Computed values

Mg5S4Se (R3m) by MACE-MPA-0 (machine-learned potential) → enthalpy of formation -1.38 eV atom⁻¹
K2SeO3 (P-3m1) by OFR2 → enthalpy of formation -1.49 eV atom⁻¹ [measured: K2SeO3 (phase not stated): formation enthalpy = -982 kJ/mol, or -1.7 eV/atom (298 K)]
SrAl (Cmcm) by DFT (PBEsol) → enthalpy of formation -0.15 eV atom⁻¹
Rb₂Li₂ZrTe₄ (C222) by WC → enthalpy of formation -0.99 eV atom⁻¹